{"compound": "ordered Ba₀.₅Sr₀.₅PdP", "space_group": "P-3m1", "method": "MACE-MPA-0 (machine-learned potential)", "mean atomic volume [Å3/atom]": 23.4}
{"compound": "D019 Fe₃Ga", "space_group": "P6₃/mmc", "system": "substitutional platinum on the iron site (PtFe), doped with 8.33% platinum", "method": "HISS", "density of states within about 0.4 eV of the Fermi energy [states/eV per atom]": 0.282, "spin polarization near the Fermi level [%]": -19.96, "total magnetization of the cell [μB]": 33.3, "maximum spin magnetic moment on a single atom [μB]": 3.302}
{"compound": "(001) C2 Cr1 Sc2 surface", "space_group": "C2/m", "system": "11.0 Å slab", "method": "DFT (r2SCAN)", "mean nearest-neighbour distance [angstrom]": 1.974, "film thickness (nucleus to nucleus) [angstrom]": 9.764, "shortest interatomic distance [angstrom]": 1.769}
{"compound": "Ag1 In4 La5", "space_group": "P4/mmm", "method": "DFT-PBEsol", "density of states within about 0.2 eV of the Fermi energy [states/eV per atom]": 0.902}